## MgSnCd2O4 (space group P4mm), at 10 GPa
DFT-PBE results
volume strain ε_V: -15.08 %

## Mn2PBr (space group R3m), at 6 GPa
rev-vdW-DF2 results
volume strain ε_V: -12.18 %

## Y2Se2Te (space group I-4m2), at 2 GPa
DFT-PBEsol results
volume strain ε_V: -3.661 %

## Zr4AlN3 (space group P63/mmc), at 5 GPa
DFT-PBEsol results
volume strain ε_V: -2.441 %

## NbZrPb2O6 (space group P4/mmm), at 8 GPa
DFT-r2SCAN results
volume strain ε_V: -3.966 %

## AlBN2 (space group P-3m1), at 4.5 GPa
PBE+D3(BJ) results
volume strain ε_V: -11.10 %

## Ge2SiC (space group P-6m2), at 1.5 GPa
r²SCAN+D3(BJ) results
volume strain ε_V: -7.756 %

## NaPSeTe (space group P3m1), at 4.5 GPa
DFT-PBEsol results
volume strain ε_V: -11.38 %